Calculated properties

## FrK2Au3Bi2 (R-3m)
r2SCAN+rVV10 results
electron band mass: 0.21 m₀

## La2HfN2S2 (I4/mmm)
DFT-r2SCAN results
electron band mass: 0.47 m₀

## Ge2OF2 (C2/m)
r2SCAN+rVV10 results
electron band mass: 1.40 m₀

## Rb5Te3 (I4/m)
r2SCAN+rVV10 results
electron band mass: 0.32 m₀

## Mn2InTaO6 (R3)
r2SCAN+U results
electron band mass: 0.45 m₀

## Tl2PuCl6 (C2/m)
r2SCAN+rVV10 results
electron band mass: 14.00 m₀

## NaSr3IrO6 (R-3c)
DFT-r2SCAN results
electron band mass: 3.60 m₀

## Ca3Co2Te2O12 (P1)
r2SCAN+U results
electron band mass: 16.00 m₀

## CaOBr2 (Cm)
DFT-r2SCAN results
electron band mass: 0.70 m₀

## RbTaOCl4 (C2)
r2SCAN+rVV10 results
electron band mass: 2.00 m₀

## 2H-LiNbS2
DFT-r2SCAN results
electron band mass: 0.62 m₀

## RbCuUTe3 (Cmcm)
r2SCAN+rVV10 results
electron band mass: 2.50 m₀

## ScAl7N8 (Cm)
DFT-r2SCAN results
electron band mass: 0.32 m₀

## Mg2CdZnSe4 (I-42m)
r2SCAN+rVV10 results
electron band mass: 0.18 m₀

## cubic YHO (F-43m)
DFT-r2SCAN results
electron band mass: 0.70 m₀

## ZnMo2O4 (P1)
r2SCAN+U results
electron band mass: 0.49 m₀

## CsTl2ZnCl5 (I4/mcm)
r2SCAN+rVV10 results
electron band mass: 0.66 m₀

## fülöppite (Pb3Sb8S15)
r2SCAN+rVV10 results
electron band mass: 0.76 m₀

## BaLaAgS3 (Pnma)
r2SCAN+rVV10 results
electron band mass: 0.83 m₀

## C10H8I2N2Zn (C2/c)
r2SCAN+rVV10 results
electron band mass: 4.50 m₀

## K2CaPaS4 (P2/m)
r2SCAN+rVV10 results
electron band mass: 3.90 m₀

## KB5O6(OH)4·2H2O (Aea2)
r2SCAN+rVV10 results
electron band mass: 0.60 m₀

## Ga2CrNpO8 (Cmmm)
DFT-r2SCAN results
electron band mass: 20.00 m₀

## HgZnSe2 (Pmn21)
r2SCAN+rVV10 results
electron band mass: 0.06 m₀